DFT results

[HSE06 hybrid DFT] LuK3H2F4 (C2/m): average of the 6 shortest interatomic distances from the Lu site = 2.135 Å
[rVV10] LuIBr (P21/m): average of the 6 shortest interatomic distances from the Lu site = 2.944 Å
[r2SCAN meta-GGA] Lu6P3As2Bi (C2/m): average of the 6 shortest interatomic distances from the Lu site = 2.849 Å
[r2SCAN meta-GGA] LuSc5SiSe3S2 (Cm): average of the 6 shortest interatomic distances from the Lu site = 2.750 Å
[r2SCAN meta-GGA] YLuCu2Te4 (P2/m): average of the 6 shortest interatomic distances from the Lu site = 3.054 Å